Simulation summary

RPBE on rescaled r²SCAN geometries gives a free-standing 1.05 nm diameter [110] nanowire of HfN (Fm-3m) (24 atoms per repeat, as Hf12N12) a largest local magnetic moment on any atom of 0.29 μ_B, a minimum local magnetic moment (negative if antiparallel to the largest) of -0.02 μ_B and a sum of local magnetic moments per 24-atom cell of 0.59 μ_B.